First-principles data

| formula | system | method | remark | result |
|---|---|---|---|---|
| hydroxylated α-cristobalite SiO₂(101) with 4.9 single silanols per nm² | reaction O-MoCl4* + GeH4 → O-MoHCl3* + GeH3Cl (ligand swap with a co-reactant; following O-H* + MoCl5 → O-MoCl4* + HCl; the grafted Mo is bonded to one O of the surface), 1.63 nm² slab cell | HSE06-D3(BJ)//r2SCAN+rVV10 with a CCSD(T) cluster correction | not checked against measurements | activation energy with respect to the adsorbed reactant 0.79 eV; transition state energy with respect to the isolated reactants 0.61 eV; reverse activation barrier measured from the adsorbed final state 1.02 eV; energetic span δE, max(E_j − E_i) with state j after state i, desorption included 0.79 eV |
| F/TiN(111) (1 ML, adsorbed at the next-layer N sites) | reaction Ru(tmm)(CO)3 → Ru(tmm)(CO)2* + CO (Ru(tmm)(CO)3 = tricarbonyl(trimethylenemethane)ruthenium), lateral cell area: 0.93 nm² | r2SCAN+rVV10 | this method missed its lab check on barriers; a higher saddle may lie on the way | energy barrier with respect to the adsorbed state 1.92 eV; TS energy relative to separated reactants 1.49 eV |
| H/Si(110) at a coverage of one H on every top-layer Si atom | etch step H2O2(g) → H2O (near the surface, with no covalent bond to it) + O (on the site's own Si and its neighbour Si), with the surface's Si-Si (the named bond) parted (the first reaction of H2O2 near the Si-Si chain bond of (*Si)(*SiH)SiF2; once the site has reacted with 1 HF), periodic slab with a lateral area of 1.25 nm² | rev-vdW-DF2//r2SCAN+rVV10 | r2SCAN+rVV10 missed its lab check on barriers; another bond may react more easily | reaction barrier measured from the adsorbed initial state 0.21 eV; barrier height relative to the separated reactants -0.10 eV; back-reaction barrier 5.12 eV |
| (0001) surface of β-Si₃N₄ covered by 6.0 NH₂ and 6.0 NH per nm² | reaction N-Hf(NMe2)3* + N2H4 → N-Hf(NMe2)2(NHNH2)* + HNMe2 (co-reactant's ligand exchange; following N-H* + Hf(NMe2)4 → N-Hf(NMe2)3* + HNMe2; the grafted Hf is bonded to one NH and one NH2 of the surface), 1.50 nm² slab cell | ωB97M-V//r2SCAN+rVV10 | r2SCAN+rVV10 missed its lab check on barriers; a higher saddle may lie on the way | activation energy with respect to the adsorbed reactant 1.27 eV; transition state energy with respect to the isolated reactants 0.39 eV; reverse activation barrier measured from the adsorbed final state 1.05 eV |
| bare Ge(100)-p(2×2), buckled-dimer reconstruction | reaction SiMe3(NMe2) → SiMe3* + NMe2* (dissociative adsorption), 1.28 nm² slab cell | HSE06-D3(BJ)//r2SCAN+rVV10 | r2SCAN+rVV10 missed its lab check on barriers | activation energy with respect to the adsorbed reactant 1.37 eV; transition state energy with respect to the isolated reactants -0.17 eV; reverse barrier height E_b,rev 1.44 eV; overall energy barrier (largest rise from any state to a later one) 1.37 eV |
| a-HfO₂ slab with 6.7 surface OH per nm² | reaction triazole → C2H2N3* + H* (by N-H scission; triazole = 1,2,4-triazole), lateral cell area: 1.19 nm² | HSE06-D3(BJ)//r2SCAN+rVV10 | r2SCAN+rVV10 missed its lab check on barriers; one patch of a glass that a learned potential made | energy barrier with respect to the adsorbed state 0.44 eV; TS energy relative to separated reactants -1.08 eV |
| bare Ru(0001) surface | reaction Ru(tmm)(CO)3 → C7H5O3Ru* + H* (by C-H scission; Ru(tmm)(CO)3 = tricarbonyl(trimethylenemethane)ruthenium), lateral cell area: 1.01 nm² | optB88-vdW//r2SCAN+rVV10 | r2SCAN+rVV10 missed its lab check on barriers; the adsorbed molecule has a nearly broken bond | energy barrier with respect to the adsorbed state 0.48 eV |
| Si0.5Ge0.5(100)-(2×1), with one H on each dimer atom | etch step (*Ge)(*GeH)(*Si)SiF + HF(g) → (*Ge)(*Si)SiF2 + *GeH2 (HF breaking the Si-Ge dimer bond), at a site where one Si atom starts bonded to F at 1.61, Si at 2.36, Ge at 2.39, Ge at 2.45 Å, 1.22 nm² cell | RPBE//r2SCAN+rVV10 | r2SCAN+rVV10 missed its lab check on barriers; one random arrangement of the alloy | reaction barrier with respect to the adsorbed reactant 1.37 eV; TS energy relative to separated reactants 1.31 eV; transition-state energy relative to the final state, E_TS − E_FS 2.24 eV |
| bare W(110) | reaction toluidine → C7H8N* + H* (by N-H scission; toluidine = p-toluidine), 1.13 nm² cell | rev-vdW-DF2//r2SCAN+rVV10 | r2SCAN+rVV10 missed its lab check on barriers | energy barrier with respect to the adsorbed state 0.87 eV; TS energy relative to separated reactants -2.43 eV |
| bare Mo(110) | reaction tBuCOOH → C5H9O* + O* + H* (in which further bonds part too; tBuCOOH = pivalic acid), 1.12 nm² cell | optB88-vdW//r2SCAN+rVV10 | r2SCAN+rVV10 missed its lab check on barriers | energy barrier with respect to the adsorbed state 0.50 eV; TS energy relative to separated reactants -1.44 eV |
| a-Al₂O₃ slab with 7.2 surface OH per nm² | reaction triazole → C2H2N3* + H* (by N-H scission; triazole = 1,2,4-triazole), lateral cell area: 1.11 nm² | rev-vdW-DF2//r2SCAN+rVV10 | r2SCAN+rVV10 missed its lab check on barriers; includes a surface proton's move; one patch of a glass that a learned potential made; other bonds change too; the slab has a lower form | energy barrier with respect to the adsorbed state 0.83 eV |
| a-Ta₂O₅ slab with 4.7 surface OH per nm² | reaction C5H7O2* + H2 → Hacac + H* at a full inhibitor layer of acetylacetone (enol) (bound by Hacac + OH* → C5H7O2* + H2O; 3.1 per nm²), lateral cell area: 1.27 nm² | HSE06-D3(BJ)//r2SCAN+rVV10 | r2SCAN+rVV10 missed its lab check on layers' densities and losses; one patch of a glass that a learned potential made; the slab has a lower form | energy barrier with respect to the adsorbed state 1.10 eV; TS energy relative to separated reactants 0.99 eV; final-state energy with products adsorbed, relative to reactants at infinite separation 0.94 eV; reaction energy from the separated reactants to the separated products 2.02 eV; energy cost of desorbing the volatile by-product 1.08 eV |
| bare tetragonal W2N(001), of the β-Mo2N type | reaction RuO4 → RuO3* + O*, lateral cell area: 1.46 nm² | rev-vdW-DF2//r2SCAN+rVV10 | r2SCAN+rVV10 missed its lab check on barriers; a higher saddle may lie on the way; its electronic state is in doubt; other bonds change too; the saddle may be that of another motion; the slab has a lower form | energy barrier with respect to the adsorbed state 1.05 eV; TS energy relative to separated reactants -9.06 eV |
| uncovered monoclinic ZrO₂ (-111) | etch step *Zr + *OH + HBr(g) → *Zr-Br + H2O(g) (HBr turning OH into H2O; once the site has reacted with 1 HBr), lateral cell area of 1.33 nm² | HSE06-D3(BJ)//r2SCAN+rVV10 | not checked against measurements | reaction barrier with respect to the adsorbed reactant 0.07 eV; TS energy relative to separated reactants -0.42 eV; reverse reaction barrier with the products still adsorbed 0.56 eV; highest overall barrier between any state and a later state, with the desorption step counted 0.43 eV |